Compound & Space group & Method & Mean bond length at the Au site for 4-fold coordination [Å] \\
\hline
AuSn2Bi3 & Cc & r²SCAN & 2.778 \\
AgAuCa2Te6Y2 & Amm2 & r²SCAN & 2.782 \\